{"formula": "substitutional W on the Ti site at the 180° domain wall lying in the (100) plane of tetragonal PbTiO3", "case": "a and b constrained to SrTiO3 substrate values, total defect charge q = +2, defect at x, y, z = (0.5, 0.5, 0.5) in the non-polar parent phase cell, one per 65 Å² of wall area", "xc": "r2SCAN+rVV10", "remark": "not checked against measurements; uncorrected for its images' field, which can attract the wall", "binding energy to the wall (positive if they attract) [eV]": 0.039, "size of its energy difference between the two domains [eV]": 0.001}
{"formula": "rock-salt Al0.67Sc0.33N with 18.8% of the cations replaced by Ca and 6.25% of the N atoms removed for charge neutrality", "case": "zero external stress, random alloy modelled by one Al23Sc16Ca9N45 SQS", "xc": "HSE06 on r2SCAN+rVV10 geometries", "remark": "not checked against measurements", "highest filled level relative to the wurtzite phase's (aligned at the anions) [eV]": 0.53, "lowest empty level relative to the wurtzite phase's (aligned at the anions) [eV]": 0.08}
{"formula": "beta-Ga2O3", "case": "Mn_Ga, gallium site having 6 oxygen neighbours, mean distance 2.00 Å, excess of spin-up over spin-down worth 3 μB at charge +1 and 4 μB at charge 0", "xc": "HISS", "remark": "such barriers missed their lab check, and real ones can be far lower", "Marcus capture barrier (electron capture at charge +1) [eV]": 0.50}
{"formula": "SiOCH model surface of methylated a-SiO2 (2.8 Si-CH3/nm², 1.4 OH/nm²)", "case": "reaction O-H* + Ru(EtCp)(NC4H4) → O-Ru(EtCp)* + pyrrole (Ru(EtCp)(NC4H4) = (ethylcyclopentadienyl)(pyrrolyl)ruthenium), 1.45 nm² supercell, gas pressure 10 Pa", "xc": "transition-state theory on r2SCAN+rVV10", "remark": "this method missed its lab check on sticking probabilities; one patch of a glass that a learned potential made; the slab may have a lower form", "log10 of the net rate per site in s⁻¹, ignoring competing reactions (150 °C)": -9.7, "log10 of the net rate per site in s⁻¹, ignoring competing reactions (250 °C)": -7.2, "log10 of the net rate per site in s⁻¹, ignoring competing reactions (350 °C)": -5.5, "log10 of the net rate per site in s⁻¹, ignoring competing reactions (450 °C)": -4.4}
{"formula": "an isolated pair of neutral Be atoms", "case": "lowest electronic state found, relative to the separate atoms", "xc": "scalar-relativistic Hartree-Fock", "remark": "not checked against measurements", "interaction energy (0.05 Å apart) [eV]": 3517.4, "interaction energy (0.07 Å apart) [eV]": 2282.2, "interaction energy (0.1 Å apart) [eV]": 1404.9, "interaction energy (0.125 Å apart) [eV]": 1021.8, "interaction energy (0.15 Å apart) [eV]": 779.5, "interaction energy (0.2 Å apart) [eV]": 493.6}
{"formula": "diamond cubic Si", "sg": "Fd-3m", "case": "(Zn_Si–O_i) defect complex, charge -1, spin 1/2, about Cs symmetry, nucleus: Si with 4 Si at 2.35 to 2.36 Å, 7.27 Å from the atom with the most spin", "xc": "DD-PBE0 on HSE06 geometries", "remark": "the isotropic part lacks core polarization", "isotropic ²⁹Si hyperfine coupling a [MHz]": -32.7, "axial ²⁹Si hyperfine coupling b (A∥ = a + 2b) [MHz]": -3.52}
{"formula": "aqueous cleavage of the Si-O bond of SiF2-O in the ring SiF2O(SiH2O)3 (a cluster model of SiO2) by water", "case": "3 additional explicit water molecules, pure water, associative mechanism", "xc": "PBE0-D3(BJ)/SMD//B3LYP-D4", "remark": "this method missed its lab check", "Gibbs energy barrier at 25 °C (largest rise from the reactants or any minimum reached first) [kJ/mol]": 47.3, "log10 of the Eyring rate per bond in s⁻¹ (25 °C, in pure water)": 4.5}
{"formula": "gas-phase ion-pair dissociation e⁻ + GeCl3(O2CH) → GeCl2(O2CH)⁺ + Cl⁻ + e⁻", "xc": "PBE0-D3(BJ)//ωB97X-D3(BJ)", "remark": "not checked against measurements", "thermochemical threshold energy at 0 K [eV]": 7.83}
{"formula": "dissociation of Mo(C6H6)(NH3)* into Mo(C6H6)* and NH3* on Mo/N-terminated β-Mo2N(001)", "xc": "harmonic transition-state theory on rev-vdW-DF2", "remark": "this method missed its lab check on barriers; close to its periodic image, so may depend on the cell's size", "log10 of the forward rate constant in s⁻¹ (200 °C)": 5.9, "log10 of the forward rate constant in s⁻¹ (300 °C)": 7.1, "log10 of the forward rate constant in s⁻¹ (400 °C)": 7.9}
{"formula": "Cr-doped 2H-WS2 monolayer (free-standing) with Cr replacing W and a neighbouring adsorbed H atom", "xc": "hybrid DFT (HSE06)", "remark": "such values missed their lab check", "transition level above valence band (+1/0) [eV]": 0.16, "transition level below conduction band (+1/0) [eV]": 2.20, "transition level relative to the vacuum level (+1/0) [eV]": -5.96, "transition level above valence band (0/-1) [eV]": 1.74, "transition level below conduction band (0/-1) [eV]": 0.62, "transition level relative to the vacuum level (0/-1) [eV]": -4.37}
{"formula": "the reaction chd* → cyclo[CH2CHCHCHCHCH]* + H* on Ru(0001) precovered with 9.8 O per nm²", "case": "1.02 nm² cell, chd: 1,3-cyclohexadiene", "xc": "harmonic transition-state theory on rev-vdW-DF2", "remark": "this method missed its lab check on clean surfaces' barriers; the layer rearranges into a higher form than its reference, and a lower one may exist", "log10 of the forward rate constant in s⁻¹ (200 °C)": 11.2, "log10 of the forward rate constant in s⁻¹ (300 °C)": 11.6, "log10 of the forward rate constant in s⁻¹ (400 °C)": 11.9}
{"formula": "TiO2:Mg,Ta (α-PbO2 type, 1 Mg_Ti + 2 Ta_Ti per 16 f.u.)", "case": "most stable of the configurations tested, unstressed, C2 space group", "xc": "HSE06 on r2SCAN+rVV10 geometries", "remark": "not checked against measurements; the α-PbO2-type cell's phonons weren't tested", "calculated band gap [eV]": 4.29}
{"formula": "the gas-phase ion-pair formation e⁻ + RhCp(C2Me2)(CO) → Rh(C2Me2)(CO)⁺ + Cp⁻ + e⁻", "case": "C2Me2: 2-butyne", "xc": "PBE0-D3(BJ)//ωB97X-D3(BJ)", "remark": "not checked against measurements", "thermochemical threshold energy at 0 K [eV]": 8.38}
{"formula": "Al3Sc(111) slab with one Br atom substituted at the Sc site 4.9 Å below its Al/Sc-terminated surface", "case": "structural relaxation displaces bromine from the site", "xc": "r2SCAN+rVV10 on rescaled rev-vdW-DF2 geometries", "remark": "the same calculation in rev-vdW-DF2 missed its lab check on pure metals", "substitution energy (Br taken from gaseous HBr minus ½ H2, Sc returned to solid Sc) [eV]": 5.09}
{"formula": "W2CoB2", "sg": "Immm", "case": "(011) single crystal, in-plane transport perpendicular to [100], fully diffuse surface scattering (p = 0)", "xc": "r2SCAN + a Boltzmann size-effect model", "remark": "not checked against measurements; its bulk resistivity comes from a calculation that missed its lab check", "square-wire resistivity at 295 K (5 nm wide) [μΩ cm]": 47.6, "square-wire resistivity at 295 K (10 nm wide) [μΩ cm]": 34.3, "square-wire resistivity at 295 K (20 nm wide) [μΩ cm]": 27.6}
{"formula": "a-Si3N4 with coverages of 4.3 nm⁻² for F and 4.3 nm⁻² for NH", "case": "etch step (*N)2SiF2 + CH3F(g) → (*N)SiF3 + *N(CH3) (CH3F breaking the Si-N back bond; once the site has reacted with 1 HF), cleavage of the 1.72 Å bond of the Si initially coordinated by F at 1.58 and 1.58 Å and N at 1.72 and 1.74 Å, cell area 1.16 nm²", "xc": "transition-state theory on rev-vdW-DF2//r2SCAN+rVV10", "remark": "r2SCAN+rVV10 missed its lab check on barriers; its edge-sharing tetrahedra may be unusually reactive; one patch of a glass that a learned potential made; one site of one small amorphous model; the surface is metastable, as it has a lower form", "log10 of the rate of crossing the barrier in s⁻¹ (from the gas at 1 Torr, per free site, 25 °C)": -36.2, "log10 of the rate of crossing the barrier in s⁻¹ (from the gas at 1 Torr, per free site, 250 °C)": -19.8, "log10 of the rate of crossing the barrier in s⁻¹ (from the gas at 1 Torr, per free site, 600 °C)": -10.8, "log10 of the rate constant of crossing the barrier in s⁻¹ (from the adsorbed state, 25 °C)": -32.3, "log10 of the rate constant of crossing the barrier in s⁻¹ (from the adsorbed state, 250 °C)": -13.7, "log10 of the rate constant of crossing the barrier in s⁻¹ (from the adsorbed state, 600 °C)": -3.8}